* RhBiTe (#198): r²SCAN formation energy -0.42 eV/atom
* FeCeSi₂ (#11), spin polarisation off: r²SCAN formation energy -0.58 eV/atom